Task: estimate the r²SCAN result for tetragonal palladium arsenide (Pd3As) (space group I-4, #82).
Answer: n(Pd 4d) per atom summed over filled states 9.2, occupied Pd 4d band center relative to the Fermi level -2.90 eV, n(As 4s) per atom summed over filled states 1.6, occupied As 4s band center relative to the Fermi level -12.21 eV, n(As 4p) per atom summed over filled states 3.4 and occupied As 4p band center relative to the Fermi level -5.13 eV